Q: What does PBEsol give for polar orthorhombic (Pca21) ZrO₂ (epitaxially strained to the (111) plane of the polar phase at -1% biaxial strain, in its own lowest-energy orientation) (remark: not checked against measurements)?
A: The pseudocubic short-axis length is 5.038 Å, the intermediate edge length of the pseudocubic cell is 5.049 Å and the longest cell edge in the pseudocubic setting is 5.234 Å.

Task: estimate the HSE06 + Boltzmann transport with a constant mean free path result for hexagonal SnGa₅Ba₅ (P6̄m2) (r2SCAN lattice parameters and atomic positions) (remark: the same calculation in r2SCAN missed its lab check; may not be converged).
Answer: apparent carrier concentration from the magnitude of the mean Hall coefficient at 295 K 0.679 ×10²² cm⁻³ and μH(295 K) per nm of mean free path 2.42 cm² V⁻¹ s⁻¹

Q: What does DLPNO-CCSD(T)/CBS//B3LYP-D4 plus ωB97M-V/SMD solvation give for the aq. reaction producing Ge(OH)₂(NH₂)(SiH₃) + SiH₄ from NH₃ + Ge(OH)₂(SiH₃)₂ (undissociated solutes at 1 mol L⁻¹ in pure water, no explicit solvent molecules) (remark: checked against only a few measurements)?
A: The reaction Gibbs energy ΔrG at 25 °C is -10.9 kJ/mol.

Task: estimate the HSE06 result for an O vacancy in C-type Y₂O₃ (charge -1, spin 1/2, about C1 symmetry, nucleus: O with 4 Y at 2.21 to 2.33 Å, 2.33 Å from the atom with the most spin).
Answer: ¹⁷O principal hyperfine coupling constant (smallest in magnitude) -4.39 MHz, ¹⁷O HFC principal value Aii (second largest in magnitude) -4.68 MHz, largest-magnitude principal value of the ¹⁷O hyperfine tensor -12.3 MHz and core correction A1c to the ¹⁷O Fermi-contact hyperfine coupling 1.60 MHz

Q: What does r2SCAN+rVV10 give for Cu_3 on α-cristobalite SiO₂(101) with 4.9 F/nm² (most stable structure that is 3D or stands on the surface)?
A: The smallest Cu-Cu separation within the cluster is 2.25 Å, the nearest-neighbor distance to a surface O atom is 2.05 Å, the net Bader charge of the cluster is 0.06 e, the cluster-projected net spin moment, Hirshfeld scheme is 0.9 Bohr magnetons and the adhesion energy from a single-point free-cluster reference at the supported geometry (positive if bound) is 0.79 eV.

Task: estimate the r2SCAN-D4//ωB97X-D3(BJ) result for the gas-phase dissociative ionization e⁻ + CrOF3 → CrOF2 + F⁺ + 2 e⁻ (remark: not checked against measurements).
Answer: thermochemical threshold Eth(0 K) 21.62 eV

Task: estimate the DD-r2SCAN result for C on Si's site next to interstitial H in diamond cubic Si (Fd-3m) (net spin 1 μB at charge 0 and 0 μB at charge -1) (remark: such values missed their lab check).
Answer: relaxation energy in charge state 0, from the equilibrium geometry of charge state -1 0.10 eV, S (q = 0, from the q = -1 geometry) 4.4, effective phonon energy at charge 0, 0/-1 configuration coordinate 23 meV, relaxation energy in charge state -1, from the equilibrium geometry of charge state 0 0.07 eV, S (q = -1, from the q = 0 geometry) 3.4 and effective phonon energy at charge -1, 0/-1 configuration coordinate 20 meV

Q: What does LAK give for A15 Mo3Ga (Pm-3n) (r2SCAN structure)?
A: The average carrier speed at the Fermi level is 5.27 ×10⁵ m/s.

Q: What does rev-vdW-DF2//PBE0-D3(BJ) give for the gas-phase reaction Si2H6 → SiH3SiH + H2 (remark: not checked against measurements)?
A: The reaction enthalpy at 298 K is 222.9 kJ/mol.

Task: estimate the r2SCAN result for interstitial Al in β-Si3N4 (P63/m) (remark: the guest may have taken a host atom's site; may be far off, from a poor partition).
Answer: aluminum Bader net charge at a total defect charge of 0 2.52 e and aluminum Bader net charge at a total defect charge of -1 2.52 e

Q: What does HSE06 give for a missing O atom near the interface of SiO₂ with 4H-SiC(11̄00) (site in the amorphous SiO₂ film, 5.5 Å off interface 2, CN = 2 (Si)) (remark: one site in one model; a metastable level; this method missed its lab check)?
A: The +2/+1 CTL referenced to the 4H-SiC VBM is 1.11 eV, the +2/+1 charge-transition level with respect to the 4H-SiC CBM, positive below it is 2.03 eV, the +2/+1 trap level above the valence band edge of amorphous SiO₂ is 3.46 eV and the conduction band minimum of amorphous SiO₂ minus the (+2/+1) charge transition level is 4.01 eV.

Q: What does ωB97X-D3(BJ) give for the reactant-complex minimum on the gas-phase potential energy surface for MoOCl₄ + SiH₃OH → MoO(OSiH₃)Cl₃ + HCl (singlet; second reactant: a molecular model of a lone silanol, in its smallest model; surface modeled: silica)?
A: The S − S(separated reactants) at 298 K and 1 bar is -151.9 J/(mol K) and the net Hirshfeld charge on the first reactant moiety is -0.07 e.

Task: estimate the r2SCAN result for P on Si's site next to interstitial H in 4H-SiC (P63mc) (on the hexagonal site of Si, net spin 1 μB at charge +1 and 0 μB at charge 0, in a metastable form at charge +1) (remark: one charge is never the lowest (negative U)).
Answer: configuration coordinate displacement ΔQ for the +1/0 transition 1.32 amu^½ Å and largest atomic displacement between the +1 and 0 charge states 0.27 Å

Task: estimate the r2SCAN+rVV10 result for TiO₂ anatase (epitaxial (112) film at +2% misfit strain, C2/c symmetry, axes referred to the undistorted anatase cell, a ≤ b) (remark: not checked against measurements).
Answer: cell parameter a 3.786 Å, b lattice parameter 3.786 Å, c-axis length 9.640 Å, formula unit volume Vfu 34.50 Å^3 and greatest deviation of any interaxial angle from 90° 2.0 °

Q: What does r2SCAN give for an O atom (bonded to 3 Ga; 2.94 Å from the defect) at an O vacancy (charge 0; the missing O was bonded to 3 Ga; nearest metals Ga at 1.5 Å, Ga at 1.6 Å, Ga at 2.5 Å, Ga at 3.3 Å and Ga at 3.3 Å) in Ga₂O₃ in the amorphous phase (remark: such values missed their lab check; a learned potential made the glass)?
A: The ¹⁷O C_Q is 6.38 MHz and the EFG tensor asymmetry is 0.07.

Q: What does harmonic transition-state theory on RPBE//rev-vdW-DF2 give for the reaction Ru(C2H5)Cp(CO)2* + O* → Ru(C2H4)Cp(CO)2* + OH* on Ru(0001)?
A: The log10 of the site-normalized forward rate constant in s⁻¹ at unit coverages, 200 °C is -6.9, the log10 of the site-normalized forward rate constant in s⁻¹ at unit coverages, 300 °C is -3.5, the log10 of the site-normalized forward rate constant in s⁻¹ at unit coverages, 400 °C is -1.1 and the lg(k_rev/s⁻¹) at 300 °C, site-normalised, unit coverages is -7.6.

Task: estimate the HISS result for a Cu-on-Hf substitution in monoclinic ordered Hf₀.₅Zr₀.₅O₂ (Pc) (net magnetization 3 μB (q = +2), 4 μB (q = +1), metastable geometry for q = +1) (remark: the same atoms are lower as another defect; one charge is never the lowest (negative U); the host also self-traps holes; such values missed their lab check).
Answer: vertical hole photoionization energy of the defect in charge state +2 2.53 eV

Q: What does transition-state theory on r2SCAN+rVV10 give for the reaction OH* + BuPO3H2 → O2P(OH)Bu* + H2O (BuPO3H2 = butylphosphonic acid) on Ru(0001) surface covered by disordered RuO₂ with 3.8 OH/nm² (Ru native-oxide model) (surface cell area 1.57 nm², p = 10 Pa) (remark: this method missed its lab check on sticking probabilities; a lower, reacted state exists; no saddle was found; one patch of a glass that a learned potential made; the path is probably at a poor site; with estimated vibrations)?
A: The base-10 logarithm of the per-site net rate in s⁻¹ at 150 °C, assuming no competing reactions is -0.8, the base-10 logarithm of the per-site net rate in s⁻¹ at 250 °C, assuming no competing reactions is 2.5, the base-10 logarithm of the per-site net rate in s⁻¹ at 350 °C, assuming no competing reactions is 4.1 and the base-10 logarithm of the per-site net rate in s⁻¹ at 450 °C, assuming no competing reactions is 4.2.

Q: What does optB88-vdW//rev-vdW-DF2 give for CH₃N* dissociation to CH₂N* + H* on the HfN(100) surface exposing both Hf and N (remark: the same calculation in rev-vdW-DF2 missed its lab check; the program warned about an electronic state)?
A: The forward barrier Ea,fwd, referenced to the adsorbed reactant is 0.49 eV.

Q: What does r2SCAN+rVV10 give for the reaction H* + H* → H2(g) (recombinative desorption) at the two atoms of one dimer (Si-H and Si-H) on H-terminated Si(001)-(2×1) with one subsurface Sb atom directly below the reaction site (2.36 nm² supercell) (remark: this method missed its lab check on barriers; its electronic state is in doubt)?
A: The activation energy is 2.25 eV and the reverse barrier from the adsorbed products is 1.04 eV.

Q: What does RPBE//rev-vdW-DF2 give for AlCl₂ on the Al/Ni-terminated (110) surface of NiAl (remark: the same calculation in rev-vdW-DF2 missed its lab check)?
A: The formation energy E_f with respect to solid aluminum and gaseous HCl and H₂ is -2.75 eV.

Q: What does r2SCAN-D4//ωB97X-D3(BJ) give for the gas-phase adduct of ZrF₄ with HCOOH preceding protonolysis to Zr(HCOO)F₃ and HF (in the singlet electronic state) (remark: not checked against measurements)?
A: The enthalpy change from the free reactants at 298 K is -91.5 kJ/mol.

Task: estimate the PBE0-D3(BJ)//ωB97X-D3(BJ) result for the electron-attachment-induced fragmentation of vapor-phase CH₂SH into HSCH⁻ and neutral H (parent molecule: sulfanylmethyl radical) (remark: not checked against measurements).
Answer: thermochemical threshold Eth(0 K) 3.32 eV

Q: What does rev-vdW-DF2 give for atomic B adsorbed on Ni-terminated δ-Ni2Si(100) (axes b < a < c) (remark: this method missed its lab check)?
A: The reaction energy of formation from gaseous BH₃ and gaseous H₂ is -0.43 eV.